Computed values

[DFT-r2SCAN] GdScO3 (Pnma, No. 62), +2% uniaxial strain along [100]: frequency of the lowest Γ-point optical mode (negative values denote imaginary frequencies) = 82.40 cm⁻¹
[DFT-PBEsol] Sn3GeSi (R3m, No. 160): frequency of the lowest Γ-point optical mode (negative values denote imaginary frequencies) = 28.85 cm⁻¹
[DFT-HSE06] MgLa2SiO6 (I4/m, No. 87): frequency of the lowest Γ-point optical mode (negative values denote imaginary frequencies) = -46.35 cm⁻¹
[DFT-PBEsol] TaTiZn4 (Pmmm): frequency of the lowest Γ-point optical mode (negative values denote imaginary frequencies) = 96.16 cm⁻¹, dimensionless electron–phonon coupling λel-ph = 0.526, mean free path of electrons at 300 K = 3.137 nm
[DFT-r2SCAN] In2Ga2PSb3 (P3m1, No. 156), +1.6% uniaxial strain along [0001], other dimensions held: frequency of the lowest Γ-point optical mode (negative values denote imaginary frequencies) = 30.64 cm⁻¹
[DFT-r2SCAN] MoTiSiC3 (P3m1, No. 156): frequency of the lowest Γ-point optical mode (negative values denote imaginary frequencies) = 80.59 cm⁻¹
[SevenNet-l3i5 (machine-learned potential)] Sc3GaO (Pmmm, No. 47): frequency of the lowest Γ-point optical mode (negative values denote imaginary frequencies) = 60.53 cm⁻¹
[DFT-r2SCAN] CsYIn2Br6 (R3): frequency of the lowest Γ-point optical mode (negative values denote imaginary frequencies) = 29.10 cm⁻¹
[PET-MAD-S 1.6 (machine-learned potential)] ScInAl2N4 (P2/m): frequency of the lowest Γ-point optical mode (negative values denote imaginary frequencies) = 175.7 cm⁻¹, lattice thermal conductivity at 300 K, averaged over x, y and z = 14.88 W/m·K, isotopically pure lattice thermal conductivity κ_pure at 300 K, averaged over x, y and z = 14.90 W/m·K
[DFT-PBEsol] TiAgAl2 (Fm-3m, No. 225): frequency of the lowest Γ-point optical mode (negative values denote imaginary frequencies) = 156.3 cm⁻¹
[DFT-PBEsol] LaLuO3 (Pnma), -1% uniaxial strain along [100]: frequency of the lowest Γ-point optical mode (negative values denote imaginary frequencies) = 71.37 cm⁻¹, average high-frequency dielectric constant = 4.783, polarization-averaged long-wavelength refractive index = 2.187
[DFT-r2SCAN] Al3Pt (Pm-3m, No. 221): frequency of the lowest Γ-point optical mode (negative values denote imaginary frequencies) = 112.9 cm⁻¹
[DFT-r2SCAN] ZrHfPt (P4/nmm, No. 129), on the lattice of ZrTiPt: frequency of the lowest Γ-point optical mode (negative values denote imaginary frequencies) = 84.83 cm⁻¹
[DFT-r2SCAN] SnPb3C2Ge2 (Pmm2, No. 25), +1.6% biaxial strain in the (001) plane, other dimensions held: frequency of the lowest Γ-point optical mode (negative values denote imaginary frequencies) = 32.84 cm⁻¹
[DFT-r2SCAN] Ag2ZnSiS4 (Pmn21), -1% biaxial strain in the (001) plane: frequency of the lowest Γ-point optical mode (negative values denote imaginary frequencies) = 35.12 cm⁻¹, average high-frequency dielectric constant = 5.857, polarization-averaged long-wavelength refractive index = 2.420
[DFT-r2SCAN] HgBeZn2S2Se2 (P2, No. 3), +3% shear strain between [001] and [010]: frequency of the lowest Γ-point optical mode (negative values denote imaginary frequencies) = 47.61 cm⁻¹
[rev-vdW-DF2] Cr2Rh (Fd-3m, No. 227): frequency of the lowest Γ-point optical mode (negative values denote imaginary frequencies) = 149.1 cm⁻¹
[PET-OMat-S (machine-learned potential)] AgHg2BTe4 (I-4, No. 82): frequency of the lowest Γ-point optical mode (negative values denote imaginary frequencies) = 19.30 cm⁻¹
[DFT (LDA)] ZrGe (Cmcm): frequency of the lowest Γ-point optical mode (negative values denote imaginary frequencies) = 101.3 cm⁻¹
[DFT-PBEsol] In5Sn (Cmmm, No. 65): frequency of the lowest Γ-point optical mode (negative values denote imaginary frequencies) = 30.59 cm⁻¹
[DFT-PBEsol] MgSeO4 (I-4, No. 82): frequency of the lowest Γ-point optical mode (negative values denote imaginary frequencies) = 94.64 cm⁻¹, average high-frequency dielectric constant = 2.209, polarization-averaged long-wavelength refractive index = 1.486, birefringence Δn (ne − no) = 0.007
[PET-OMAD-S (machine-learned potential)] CaTa2O6 (P-31m): frequency of the lowest Γ-point optical mode (negative values denote imaginary frequencies) = 27.16 cm⁻¹
[DFT-HSE06] Cd3HgTe4 (R3m, No. 160): frequency of the lowest Γ-point optical mode (negative values denote imaginary frequencies) = 21.80 cm⁻¹
[DFT-PBEsol] MgCd3ZnTe5 (R3m, No. 160): frequency of the lowest Γ-point optical mode (negative values denote imaginary frequencies) = 21.29 cm⁻¹